DFT results

crystal & case & theory & remark & result \\
\hline
N on O's site in amorphous In-Ga-Zn oxide (In:Ga:Zn = 1:2:1) & at an O site originally bonded to Ga at 1.84 Å, Zn at 1.88 Å, Ga at 1.88 Å & HISS & a learned potential made the glass; not checked against measurements, and a related check on crystals missed; a single hole may be bound too weakly; one site in one model; may include the glass's own relaxation & effective correlation energy U -0.31 eV \\
near-interfacial V_O in an amorphous SiO₂/InGaZnO₄ bilayer, both layers amorphous & 3.2 Å into the amorphous SiO2 from interface 1, at a site bonded to 2 Si & DFT (r2SCAN) & one site in one model; includes a wider rearrangement of the stack; not converged with the cell's size; the same calculation in HSE06 missed its lab check & effective correlation energy U (charge +1) -3.62 eV \\
oxygen interstitial (O_i) in a-In-Ga-Zn-O with In:Ga:Zn = 4:2:3 & at a site where it rests at charge 0 as a peroxide ion, with O bonded to Zn at 1.91 Å, Zn at 2.05 Å, and O bonded to In at 2.13 Å, In at 2.28 Å, In at 2.52 Å & DFT (r2SCAN) & a learned potential made the glass; not checked against measurements, and a related check on crystals missed; a single hole may be bound too weakly; one site in one model & effective correlation energy U -1.00 eV \\
interstitial O₂ in amorphous InGaZnO_x (In:Ga:Zn = 2:1:1) & at a site beside a void where it rests at charge 0 as a triplet O2 molecule, with O bonded to In at 2.54 Å, In at 2.57 Å, and O bonded to no metal & HSE06 (relaxed in HSE06) & a learned potential made the glass; not checked against measurements, and a related check on crystals missed; one site in one model; includes a lasting rearrangement of the glass & effective correlation energy U 0.24 eV \\
substitutional N at the O site in amorphous In₂O₃ & at an O site originally bonded to In at 2.09 Å, In at 2.10 Å, In at 2.17 Å & HISS & a learned potential made the glass; not checked against measurements, and a related check on crystals missed; a single hole may be bound too weakly; one site in one model & effective correlation energy U 1.90 eV \\
interstitial O near the interface of amorphous Al2O3 on amorphous InGaZn4O7 & 5.4 Å into the amorphous Al2O3 from interface 2, bonded to 1 O at charge +2, bonded to 4 Al at charge -2 & TASK & one site in one model; the defect moves or rebonds away from this site; not converged with the cell's size; its depth differs with its charge; the same calculation in HSE06 missed its lab check & effective correlation energy U (charge -1) -0.55 eV \\
germanium vacancy close to the interface between SiO₂ and Si₀.₇₅Ge₀.₂₅(001) strained to the Si lattice constant & 2.1 Å into the Si0.75Ge0.25 from interface 1, at a site bonded to 1 Ge + 3 Si & hybrid DFT (HSE06) & one site in one model; the defect moves or rebonds away from this site; includes a wider rearrangement of the stack; a lower state of another sort isn't counted; this method missed its lab check & effective correlation energy U (charge 0) 1.04 eV; effective correlation energy U (charge -1) -0.06 eV \\
interstitial O₂ in amorphous In-Ga-O (In:Ga = 3:1) & at a site beside a void where it rests at charge 0 as a triplet O2 molecule, with O bonded to no metal, and O bonded to no metal & DD-PBE0 & a learned potential made the glass; not checked against measurements, and a related check on crystals missed; one site in one model & effective correlation energy U 0.11 eV \\
O_i in a-Ga₂O₃ & at a site where it rests at charge 0 as a peroxide ion, with O bonded to Ga at 1.97 Å, Ga at 2.01 Å, and O bonded to Ga at 1.88 Å, Ga at 2.12 Å & HSE06 (relaxed in HSE06) & a learned potential made the glass; not checked against measurements, and a related check on crystals missed; one site in one model & effective correlation energy U -1.04 eV \\
oxygen interstitial (O_i) in a-In-Ga-Zn-O with In:Ga:Zn = 3:1:1 & at a site where it rests at charge 0 as a peroxide ion, with O bonded to Ga at 1.89 Å, In at 2.23 Å, and O bonded to Zn at 2.03 Å, In at 2.24 Å & HISS & a learned potential made the glass; not checked against measurements, and a related check on crystals missed; a single hole may be bound too weakly; one site in one model & effective correlation energy U -1.43 eV \\
Ga vacancy near the interface of Al2O3 on GaN(0001) & 6.1 Å into the GaN from interface 1, the Ga face, (0001), of GaN against Al2O3, at a site bonded to 4 N & TASK & one site in one model; not converged with the cell's size; the same calculation in HSE06 missed its lab check & effective correlation energy U (charge -2) 0.42 eV \\
an O vacancy near the interface of amorphous Al2O3 on amorphous SiO2 & 5.9 Å into the amorphous SiO2 from interface 2, at a site bonded to 2 Si & TASK & one site in one model; not converged with the cell's size; the same calculation in HSE06 missed its lab check & effective correlation energy U (charge +1) -2.28 eV \\
oxygen interstitial (O_i) in a-In-Ga-Zn-O with In:Ga:Zn = 4:1:1 & at a site where it rests at charge 0 as a peroxide ion, with O bonded to In at 2.32 Å, In at 2.35 Å, Zn at 2.49 Å, and O bonded to In at 2.24 Å, In at 2.27 Å, In at 2.62 Å & DD-PBE0 & a learned potential made the glass; not checked against measurements, and a related check on crystals missed; a single hole may be bound too weakly; one site in one model; includes a lasting rearrangement of the glass & effective correlation energy U -0.92 eV \\
near-interface Ge vacancy in a pseudomorphic Si₀.₇₅Ge₀.₂₅/Si(001) heterostructure & 7.6 Å into the Si0.75Ge0.25 from interface 1, at a site bonded to 2 Ge + 2 Si & hybrid DFT (HSE06) & one site in one model; a nearby site is lower; a lower state of another sort isn't counted; this method missed its lab check & effective correlation energy U (charge -1) 0.11 eV \\
N on O's site in amorphous In-Ga-Zn oxide (In:Ga:Zn = 1:4:1) & at an O site originally bonded to Ga at 1.81 Å, Ga at 1.91 Å, In at 2.12 Å & HSE06 (relaxed in HSE06) & a learned potential made the glass; not checked against measurements, and a related check on crystals missed; one site in one model & effective correlation energy U -0.25 eV \\
H interstitial near the amorphous Al₂O₃/amorphous InGaZnO₄ interface & 0.1 Å into the amorphous Al2O3 from interface 2, bonded to 1 O at charge +1, bonded to 1 Ga at charge -1 & HISS & one site in one model; the H stays a proton, with its electrons on the stack's own atoms; its depth differs with its charge; the same calculation in HSE06 missed its lab check & effective correlation energy U (charge 0) -2.66 eV \\
+2 charge state of the peroxide created when holes self-trap in amorphous InGaZnO₄ & on atoms within a few Å of an O site at the top of the valence band, originally bonded to Zn at 1.95 Å, Ga at 1.95 Å, Zn at 2.00 Å, In at 2.17 Å & HSE06 (relaxed in HSE06) & a learned potential made the glass; not checked against measurements, and a related check on crystals missed; one site in one model & effective correlation energy U -0.60 eV \\
near-interfacial V_O in an amorphous HfO₂/InGa₃Zn₂O₈ bilayer, both layers amorphous & 2.0 Å into the amorphous HfO2 from interface 2, at a site bonded to 3 Hf & hybrid DFT (HSE06) & one site in one model; not converged with the cell's size; a charge may be bound only by the small cell; a lower structure may be missing; this method missed its lab check & effective correlation energy U (charge +1) -0.08 eV \\
Si dangling orbital (•Si≡Ge2Si) in the near-interface region of HfO₂/SiO₂ on (001)-oriented Si₀.₇₅Ge₀.₂₅ strained to the Si lattice & 0.6 Å into the Si0.75Ge0.25 from interface 4, the lower (001) face of Si0.75Ge0.25 against SiO2 & TASK & one site in one model; the same calculation in HSE06 failed its lab check on Si and SiC & effective correlation energy U (charge 0) 0.87 eV \\
N on O's site in amorphous Ga-Zn oxide (Ga:Zn = 2:1) & at an O site originally bonded to Ga at 1.84 Å, Ga at 1.88 Å, Zn at 1.96 Å & DD-PBE0 & a learned potential made the glass; not checked against measurements, and a related check on crystals missed; a single hole may be bound too weakly; one site in one model & effective correlation energy U -0.11 eV \\
an O vacancy near the interface of orthorhombic Hf0.5Zr0.5O2(100) on amorphous Al2O3 & 0.0 Å into the amorphous Al2O3 from interface 1, at a site bonded to 2 Al + 1 Hf + 1 Zr & DFT (r2SCAN) & one site in one model; a lower structure may be missing; the same calculation in HSE06 missed its lab check & effective correlation energy U (charge +1) 0.33 eV \\
N_O defect in a-In-Ga-Zn-O with a cation ratio of In:Ga:Zn = 2:2:1 & mean over sites & DD-PBE0 & a learned potential made the glass; not checked against measurements, and a related check on crystals missed; a single hole may be bound too weakly & effective correlation energy U 0.25 eV \\
N on O's site in amorphous In-Zn oxide (In:Zn = 1:2) & at an O site originally bonded to Zn at 1.96 Å, Zn at 2.03 Å, In at 2.06 Å, In at 2.46 Å & HISS & a learned potential made the glass; not checked against measurements, and a related check on crystals missed; a single hole may be bound too weakly; one site in one model & effective correlation energy U -0.05 eV \\
oxygen interstitial (O_i) in a-In-Ga-Zn-O with In:Ga:Zn = 1:1:4 & at a site where it rests at charge 0 as a peroxide ion, with O bonded to Zn at 1.94 Å, Zn at 1.94 Å, In at 2.54 Å, and O bonded to In at 2.12 Å, Zn at 2.21 Å & DFT (r2SCAN) & a learned potential made the glass; not checked against measurements, and a related check on crystals missed; a single hole may be bound too weakly; one site in one model; a lower form of another sort isn't counted & effective correlation energy U -0.69 eV \\